Simulation summary

r²SCAN+rVV10 run on CdVO3Cl [Pnma] finished: minimum splitting between the top two valence bands near the VBM = 0.00 eV, lowest hole effective mass in any crystal direction = 4.42 m_e, mh* along the heaviest direction = 8.48 m_e, magnitude of the exchange splitting of the valence band edge = 0.00 eV, energy separation to the next band at the valence band maximum = 0.11 eV